Computed values

(111) surface of L1_2 Al₃Li with one N adatom per cell, 111 Å² surface cell by r2SCAN meta-GGA => mean Al-N bond length between added atoms and substrate 1.85 Å